First-principles data

1. sinnerite (As4Cu6S9), magnesium incorporated on the copper sublattice, at (0.85, 0.94, 0.61), Wyckoff 1a: r2SCAN with HSE06 band edges (remark: further charges may be stable) transition level ε(1+/1-) measured from the VBM 0.58 eV, transition level ε(1+/1-) measured down from the CBM 0.53 eV
2. TlCuThSe3 in Cmcm, Nb on Th's site: r2SCAN+rVV10 with HSE06 band edges transition level ε(1+/0) measured from the VBM 0.90 eV, transition level ε(1+/0) measured down from the CBM 1.36 eV, transition level ε(0/1-) measured from the VBM 1.27 eV, transition level ε(0/1-) measured down from the CBM 0.98 eV, transition level ε(1-/2-) measured from the VBM 1.90 eV, transition level ε(1-/2-) measured down from the CBM 0.36 eV
3. rock-salt RbH in Fm-3m, interstitial Rb: r2SCAN+rVV10 with HSE06 band edges transition level ε(1+/0) measured from the VBM 3.77 eV, transition level ε(1+/0) measured down from the CBM 0.13 eV
4. Si5O(PO4)6 in R-3, Mn on Si's site: HSE06 hybrid DFT transition level ε(1+/0) measured from the VBM 0.54 eV, transition level ε(1+/0) measured down from the CBM 7.31 eV, transition level ε(0/1-) measured from the VBM 1.92 eV, transition level ε(0/1-) measured down from the CBM 5.93 eV, transition level ε(1-/2-) measured from the VBM 4.18 eV, transition level ε(1-/2-) measured down from the CBM 3.66 eV
5. rock salt scandium nitride, carbon incorporated on the nitrogen sublattice: r2SCAN with HSE06 band edges transition level ε(0/1-) measured from the VBM 0.00 eV, transition level ε(0/1-) measured down from the CBM 0.92 eV
6. Ga3AlN4 (gallium aluminum nitride) in P-43m, magnesium incorporated on the gallium sublattice: HSE06 hybrid DFT (remark: further charges may be stable) transition level ε(0/1-) measured from the VBM 0.42 eV, transition level ε(0/1-) measured down from the CBM 3.21 eV
7. monoclinic hafnium oxide in P21/c, defect pair of sulfur incorporated on the oxygen sublattice and aluminum incorporated on the hafnium sublattice: HSE06 hybrid DFT (remark: a level of Al_Hf–S_O may be missing) transition level ε(3+/1-) measured from the VBM 2.39 eV, transition level ε(3+/1-) measured down from the CBM 3.30 eV
8. STe4Zn5 in Imm2, lithium incorporated on the zinc sublattice, at (0, 0, 0), Wyckoff 2a: r2SCAN+rVV10 with HSE06 band edges transition level ε(0/1-) measured from the VBM 0.05 eV, transition level ε(0/1-) measured down from the CBM 1.92 eV
9. BaAgScSe3 (barium silver scandium selenide) in P21/m, barium antisite on the silver site: r2SCAN+rVV10 with HSE06 band edges transition level ε(1+/0) measured from the VBM 1.39 eV, transition level ε(1+/0) measured down from the CBM 0.03 eV
10. bixbyite In2O3 in Ia-3, Si on In's site, site 8a at 0 0 0: DD-RSH-CAM (remark: further charges may be stable) transition level ε(1+/0) measured from the VBM 3.67 eV, transition level ε(1+/0) measured down from the CBM 0.03 eV
11. Mg2CdZnO4 (magnesium cadmium zinc oxide) in I-42m, aluminum incorporated on the zinc sublattice: r2SCAN with HSE06 band edges (remark: further charges may be stable) transition level ε(1+/0) measured from the VBM 2.92 eV, transition level ε(1+/0) measured down from the CBM 0.07 eV
12. orthorhombic SrSnO3 in Pnma, interstitial Sn: DD-RSH-CAM (remark: further charges may be stable) transition level ε(4+/2+) measured from the VBM 3.16 eV, transition level ε(4+/2+) measured down from the CBM 1.69 eV, transition level ε(2+/1+) measured from the VBM 4.77 eV, transition level ε(2+/1+) measured down from the CBM 0.08 eV, transition level ε(1+/0) measured from the VBM 4.83 eV, transition level ε(1+/0) measured down from the CBM 0.02 eV